{"compound": "2H-LiTaSe2", "method": "r2SCAN + spin-orbit coupling", "valence spin splitting [meV]": 0.00, "valence spin splitting coefficient α [eV Å]": 0.00, "conduction spin splitting [meV]": 0.00, "conduction spin splitting coefficient α [eV Å]": 0.00}
{"compound": "BaScIO6", "space_group": "P312", "method": "r2SCAN + spin-orbit coupling", "valence spin splitting [meV]": 0.00, "conduction spin splitting [meV]": 0.00}
{"compound": "RbBO2", "space_group": "R-3c", "method": "r2SCAN + spin-orbit coupling", "valence spin splitting [meV]": 0.00, "valence spin splitting coefficient α [eV Å]": 0.00, "conduction spin splitting [meV]": 0.00, "conduction spin splitting coefficient α [eV Å]": 0.00}
{"compound": "Sc(NH3)2Cl3", "space_group": "P-1", "method": "r2SCAN + spin-orbit coupling", "valence spin splitting [meV]": 0.00, "valence spin splitting coefficient α [eV Å]": 0.00, "conduction spin splitting [meV]": 0.00, "conduction spin splitting coefficient α [eV Å]": 0.00}
{"compound": "K2CeI4Cl2", "space_group": "C2/m", "method": "r2SCAN + spin-orbit coupling", "valence spin splitting [meV]": 0.00, "valence spin splitting coefficient α [eV Å]": 0.00, "conduction spin splitting [meV]": 0.00, "conduction spin splitting coefficient α [eV Å]": 0.00}
{"compound": "Ba2B10O17", "space_group": "P-1", "method": "r2SCAN + spin-orbit coupling", "valence spin splitting [meV]": 0.00, "valence spin splitting coefficient α [eV Å]": 0.00, "conduction spin splitting [meV]": 0.00, "conduction spin splitting coefficient α [eV Å]": 0.00}
{"compound": "Na3AuTe2", "space_group": "R-3c", "method": "r2SCAN + spin-orbit coupling", "valence spin splitting [meV]": 0.00, "valence spin splitting coefficient α [eV Å]": 0.00, "conduction spin splitting [meV]": 0.00, "conduction spin splitting coefficient α [eV Å]": 0.00}
{"compound": "SrCaSb", "space_group": "I4/mmm", "method": "r2SCAN + spin-orbit coupling", "valence spin splitting [meV]": 0.00, "valence spin splitting coefficient α [eV Å]": 0.00, "conduction spin splitting [meV]": 0.00, "conduction spin splitting coefficient α [eV Å]": 0.00}
{"compound": "NaMgBi", "space_group": "P4/nmm", "method": "r2SCAN + spin-orbit coupling", "valence spin splitting [meV]": 0.00, "valence spin splitting coefficient α [eV Å]": 0.00, "conduction spin splitting [meV]": 0.00, "conduction spin splitting coefficient α [eV Å]": 0.00}
{"compound": "Ag3As11", "space_group": "Cm", "method": "r2SCAN + spin-orbit coupling", "valence spin splitting [meV]": 11, "valence spin splitting coefficient α [eV Å]": 0.20, "conduction spin splitting [meV]": 0.00, "conduction spin splitting coefficient α [eV Å]": 0.12}
{"compound": "CsLiB2Cl8", "space_group": "R-3", "method": "r2SCAN + spin-orbit coupling", "valence spin splitting [meV]": 0.00, "valence spin splitting coefficient α [eV Å]": 0.00, "conduction spin splitting [meV]": 0.00, "conduction spin splitting coefficient α [eV Å]": 0.00}
{"compound": "Na2HgSe2", "space_group": "I4/mmm", "method": "r2SCAN + spin-orbit coupling", "valence spin splitting [meV]": 0.00, "valence spin splitting coefficient α [eV Å]": 0.00, "conduction spin splitting [meV]": 0.00, "conduction spin splitting coefficient α [eV Å]": 0.00}
{"compound": "ordered Hg0.5Zn0.5O", "space_group": "R-3m", "method": "r2SCAN + spin-orbit coupling", "valence spin splitting [meV]": 0.00, "valence spin splitting coefficient α [eV Å]": 0.00, "conduction spin splitting [meV]": 0.00, "conduction spin splitting coefficient α [eV Å]": 0.00}
{"compound": "KNa2PO3S", "space_group": "Cm", "method": "r2SCAN + spin-orbit coupling", "valence spin splitting [meV]": 2, "conduction spin splitting [meV]": 0.00}
{"compound": "β-BeCl2", "method": "r2SCAN + spin-orbit coupling", "valence spin splitting [meV]": 0.00, "valence spin splitting coefficient α [eV Å]": 0.00, "conduction spin splitting [meV]": 0.00, "conduction spin splitting coefficient α [eV Å]": 0.00}
{"compound": "AsOCl", "space_group": "C2", "method": "r2SCAN + spin-orbit coupling", "valence spin splitting [meV]": 0.00, "conduction spin splitting [meV]": 50}
{"compound": "Rb2Pt3Se4", "space_group": "Fmmm", "method": "r2SCAN + spin-orbit coupling", "valence spin splitting [meV]": 0.00, "valence spin splitting coefficient α [eV Å]": 0.00, "conduction spin splitting [meV]": 0.00, "conduction spin splitting coefficient α [eV Å]": 0.00}
{"compound": "LiCaBi", "space_group": "P-62m", "method": "r2SCAN + spin-orbit coupling", "valence spin splitting [meV]": 0.00, "conduction spin splitting [meV]": 0.00}
{"compound": "RbKCa2As2", "space_group": "P4mm", "method": "r2SCAN + spin-orbit coupling", "valence spin splitting [meV]": 0.00, "valence spin splitting coefficient α [eV Å]": 0.10, "conduction spin splitting [meV]": 0.00}
{"compound": "CaLa2ZrO6", "space_group": "R-3", "method": "r2SCAN + spin-orbit coupling", "valence spin splitting [meV]": 0.00, "valence spin splitting coefficient α [eV Å]": 0.00, "conduction spin splitting [meV]": 0.00, "conduction spin splitting coefficient α [eV Å]": 0.00}
{"compound": "NaAg2HCl4", "space_group": "Fmm2", "method": "r2SCAN + spin-orbit coupling", "valence spin splitting [meV]": 0.00, "conduction spin splitting [meV]": 0.00}
{"compound": "KLi2PaBr8", "space_group": "C2/m", "method": "r2SCAN + spin-orbit coupling", "valence spin splitting [meV]": 0.00, "valence spin splitting coefficient α [eV Å]": 0.00, "conduction spin splitting [meV]": 0.00, "conduction spin splitting coefficient α [eV Å]": 0.00}
{"compound": "Y2Cl3", "space_group": "C2/m", "method": "r2SCAN + spin-orbit coupling", "valence spin splitting [meV]": 0.00, "valence spin splitting coefficient α [eV Å]": 0.00, "conduction spin splitting [meV]": 0.00, "conduction spin splitting coefficient α [eV Å]": 0.00}
{"compound": "C2H4N8O2Rb2", "space_group": "P21/c", "method": "r2SCAN + spin-orbit coupling", "valence spin splitting [meV]": 0.00, "valence spin splitting coefficient α [eV Å]": 0.00, "conduction spin splitting [meV]": 0.00, "conduction spin splitting coefficient α [eV Å]": 0.00}
{"compound": "TlV3O6(SeO3)2", "space_group": "P63", "method": "r2SCAN + spin-orbit coupling", "valence spin splitting [meV]": 0.00, "conduction spin splitting [meV]": 13, "conduction spin splitting coefficient α [eV Å]": 0.07}
{"compound": "KPaO2S", "space_group": "P4mm", "method": "r2SCAN + spin-orbit coupling", "valence spin splitting [meV]": 0.00, "conduction spin splitting [meV]": 0.00}
{"compound": "NaScGe2O6", "space_group": "C2/c", "method": "r2SCAN + spin-orbit coupling", "valence spin splitting [meV]": 0.00, "valence spin splitting coefficient α [eV Å]": 0.00, "conduction spin splitting [meV]": 0.00, "conduction spin splitting coefficient α [eV Å]": 0.00}
{"compound": "CsCu3Sc2S5", "space_group": "Cmcm", "method": "r2SCAN + spin-orbit coupling", "valence spin splitting [meV]": 0.00, "valence spin splitting coefficient α [eV Å]": 0.00, "conduction spin splitting [meV]": 0.00, "conduction spin splitting coefficient α [eV Å]": 0.00}
{"compound": "Cs3In2F9", "space_group": "P-3m1", "method": "r2SCAN + spin-orbit coupling", "valence spin splitting [meV]": 0.00, "valence spin splitting coefficient α [eV Å]": 0.00, "conduction spin splitting [meV]": 0.00, "conduction spin splitting coefficient α [eV Å]": 0.00}
{"compound": "K2Ge4O7", "space_group": "P-3m1", "method": "r2SCAN + spin-orbit coupling", "valence spin splitting [meV]": 0.00, "valence spin splitting coefficient α [eV Å]": 0.00, "conduction spin splitting [meV]": 0.00, "conduction spin splitting coefficient α [eV Å]": 0.00}
{"compound": "N2S3Cl2", "space_group": "P21", "method": "r2SCAN + spin-orbit coupling", "valence spin splitting [meV]": 2, "conduction spin splitting [meV]": 1}
{"compound": "V2Te2O9", "space_group": "Fdd2", "method": "r2SCAN + spin-orbit coupling", "valence spin splitting [meV]": 2, "conduction spin splitting [meV]": 4, "conduction spin splitting coefficient α [eV Å]": 0.06}